DFT results

r²SCAN on HSE06 geometries gives Sc on Si's site in Si2N2O in Cmc21 (charge +1, spin 1, about C1 symmetry) a summed spin population Σρ(N) of 1.86 electrons, a summed spin population Σρ(O) of 0.18 electrons, a summed spin population Σρ(Sc) of -0.01 electrons and a summed spin population Σρ(Si) of -0.02 electrons.